Q: What does DFT (PBEsol) give for Ru substituting for Al at the Σ5 (310)[001] symmetric tilt grain boundary in θ-CuAl2 (one solute atom per 0.91 nm²) (remark: not checked against measurements)?
A: The minimum segregation energy over all sites, relative to a substitutional site in bulk CuAl₂ (negative if bound) is -0.71 eV.